Simulation summary

Crystal  Symmetry  System  Method  Remark  Substitution energy [eV]
Ti4C3  R-3m  P substituting for C (6-fold site), 1 in 12  LDA  doubtful: it includes the strain energy of another functional's geometry  -1.5